Computed values

Within r²SCAN, hexagonal LaCu4Ga6 in No. 187 is found to have a unscreened plasma energy of free electrons of 4.96 eV, a least unscreened plasma energy over polarisations of 4.63 eV, a lowest plasmon of 13.64 eV, a plasmonic quality −ε1/ε2 at 633 nm of 0.58, a sunlight absorbed by an opaque piece of 28 % and a daylight through a 10 nm film of 16 %.
tetragonal Pd5AuBi in No. 123 was studied in r²SCAN, where its unscreened plasma energy of free electrons equals 5.44 eV, its least unscreened plasma energy over polarisations equals 5.14 eV, its lowest plasmon equals 21.88 eV, its plasmonic quality −ε1/ε2 at 633 nm equals 0.50, its sunlight absorbed by an opaque piece equals 34 % and its daylight through a 10 nm film equals 26 %.
Within r²SCAN, CaCuZn in C2/m is found to have a unscreened plasma energy of free electrons of 4.94 eV, a least unscreened plasma energy over polarisations of 4.08 eV, a lowest plasmon of 11.51 eV, a plasmonic quality −ε1/ε2 at 633 nm of 0.69, a sunlight absorbed by an opaque piece of 29 % and a daylight through a 10 nm film of 29 %.
Within r²SCAN, hexagonal HfFeC in No. 189 is found to have a unscreened plasma energy of free electrons of 2.61 eV, a lowest plasmon of 21.74 eV, a sunlight absorbed by an opaque piece of 51 %, a daylight through a 10 nm film of 27 % and a mean interband ε2 from 800 to 2500 nm of 25.
Within r²SCAN, rhombohedral Ca2Ag9In in No. 166 is found to have a unscreened plasma energy of free electrons of 4.87 eV, a least unscreened plasma energy over polarisations of 4.80 eV, a lowest plasmon of 8.82 eV, a plasmonic quality −ε1/ε2 at 633 nm of 1.8, a sunlight absorbed by an opaque piece of 22 % and a daylight through a 10 nm film of 40 %.
Within r²SCAN, tetragonal Pd15Sn4Te in No. 123 is found to have a unscreened plasma energy of free electrons of 2.64 eV, a least unscreened plasma energy over polarisations of 1.97 eV, a lowest plasmon of 21.05 eV, a plasmonic quality −ε1/ε2 at 633 nm of 0.25, a sunlight absorbed by an opaque piece of 36 % and a daylight through a 10 nm film of 16 %.
monoclinic Pd3Pt2Sn2 in No. 12 was studied in r²SCAN, where its unscreened plasma energy of free electrons equals 5.91 eV, its least unscreened plasma energy over polarisations equals 5.15 eV, its plasmonic quality −ε1/ε2 at 633 nm equals 0.38, its sunlight absorbed by an opaque piece equals 36 %, its daylight through a 10 nm film equals 31 % and its width of hyperbolic range equals 0.00 eV.
Within r²SCAN, orthorhombic Pd3S in No. 63 is found to have a unscreened plasma energy of free electrons of 2.83 eV, a least unscreened plasma energy over polarisations of 2.21 eV, a lowest plasmon of 17.17 eV, a plasmonic quality −ε1/ε2 at 633 nm of 0.46, a sunlight absorbed by an opaque piece of 45 % and a daylight through a 10 nm film of 40 %.
Within r²SCAN, tetragonal Sr2Au3InGa4 in No. 115 is found to have a unscreened plasma energy of free electrons of 5.20 eV, a least unscreened plasma energy over polarisations of 4.15 eV, a lowest plasmon of 12.30 eV, a plasmonic quality −ε1/ε2 at 633 nm of 0.19, a sunlight absorbed by an opaque piece of 34 % and a daylight through a 10 nm film of 25 %.
tetragonal LaGaSi in No. 109 was studied in r²SCAN, where its unscreened plasma energy of free electrons equals 2.47 eV, its least unscreened plasma energy over polarisations equals 2.38 eV, its lowest plasmon equals 13.99 eV, its sunlight absorbed by an opaque piece equals 46 %, its daylight through a 10 nm film equals 31 % and its width of hyperbolic range equals 0.00 eV.
orthorhombic CaAuGa in No. 44 was studied in r²SCAN, where its unscreened plasma energy of free electrons equals 4.14 eV, its least unscreened plasma energy over polarisations equals 2.59 eV, its lowest plasmon equals 12.26 eV, its plasmonic quality −ε1/ε2 at 633 nm equals 0.15, its sunlight absorbed by an opaque piece equals 41 % and its daylight through a 10 nm film equals 25 %.
Within r²SCAN+rVV10, rhombohedral SrBi2As2 in No. 166 is found to have a unscreened plasma energy of free electrons of 3.97 eV, a least unscreened plasma energy over polarisations of 1.43 eV, a lowest plasmon of 13.75 eV, a sunlight absorbed by an opaque piece of 49 %, a daylight through a 10 nm film of 26 % and a width of hyperbolic range of 0.00 eV.
Within r²SCAN, tetragonal Ta6RuRh in No. 139 is found to have a unscreened plasma energy of free electrons of 4.80 eV, a least unscreened plasma energy over polarisations of 3.87 eV, a lowest plasmon of 22.34 eV, a plasmonic quality −ε1/ε2 at 633 nm of 0.27, a sunlight absorbed by an opaque piece of 35 % and a daylight through a 10 nm film of 20 %.
orthorhombic ScPt in No. 62 was studied in r²SCAN, where its unscreened plasma energy of free electrons equals 3.74 eV, its least unscreened plasma energy over polarisations equals 2.97 eV, its lowest plasmon equals 11.38 eV, its sunlight absorbed by an opaque piece equals 44 %, its daylight through a 10 nm film equals 28 % and its width of hyperbolic range equals 0.00 eV.
cubic Zn2In in No. 227 was studied in r²SCAN, where its unscreened plasma energy of free electrons equals 10.92 eV, its lowest plasmon equals 11.67 eV, its plasmonic quality −ε1/ε2 at 633 nm equals 5.6, its sunlight absorbed by an opaque piece equals 5 %, its daylight through a 10 nm film equals 14 % and its mean interband ε2 from 800 to 2500 nm equals 79.
Within r²SCAN, monoclinic MgGa2Al3 in No. 12 is found to have a unscreened plasma energy of free electrons of 8.52 eV, a least unscreened plasma energy over polarisations of 8.07 eV, a lowest plasmon of 14.40 eV, a plasmonic quality −ε1/ε2 at 633 nm of 1.8, a sunlight absorbed by an opaque piece of 12 % and a daylight through a 10 nm film of 9 %.